Calculated properties

MACE-MPA-0 (machine-learned potential) predicts that RuNiCu (I4mm) has an E<sub>f</sub> of 0.16 eV per atom.

PBE+D3 predicts that BiSbSeTe<sub>2</sub> (P2<sub>1</sub>/m) (remark: doubtful: it includes the strain energy of another functional's geometry) has an E<sub>f</sub> of -0.24 eV per atom.

PBE predicts that ordered Sc<sub>0.6</sub>In<sub>0.4</sub>N (C2/m) has an E<sub>f</sub> of -0.98 eV per atom.

SevenNet-l3i5 (machine-learned potential) predicts that ordered Ta<sub>0.8</sub>Nb<sub>0.2</sub>C (I4/mmm) has an E<sub>f</sub> of -0.61 eV per atom.

PBEsol gives CaH2GeO4 (I-42d) an E<sub>f</sub> of -1.95 eV per atom.

PBEsol gives Mg3Zn2CdTe6 (P31m) an E<sub>f</sub> of -0.60 eV per atom.

LDA predicts that Ga<sub>3</sub>AlB<sub>2</sub>P<sub>6</sub> (Cm) (remark: doubtful: it includes the strain energy of another functional's geometry) has an E<sub>f</sub> of -0.28 eV per atom.

RPBE gives In<sub>2</sub>AlGaP<sub>4</sub> (Cm) (remark: doubtful: it includes the strain energy of another functional's geometry) an E<sub>f</sub> of -0.34 eV per atom.

PET-MAD-S 1.6 (machine-learned potential) predicts that Hf<sub>5</sub>Al<sub>2</sub>C<sub>3</sub> (R-3m) has an E<sub>f</sub> of -0.87 eV per atom.

PET-OMAD-S (machine-learned potential) gives HfSiC<sub>2</sub> (R3m) an E<sub>f</sub> of 0.00 eV per atom.

r²SCAN+D3(BJ) gives Sr<sub>2</sub>PH (P3m1) (remark: doubtful: it includes the strain energy of another functional's geometry) an E<sub>f</sub> of -0.95 eV per atom.

rSCAN gives scandium aluminate (R32) (remark: doubtful: it includes the strain energy of another functional's geometry) an E<sub>f</sub> of -3.55 eV per atom.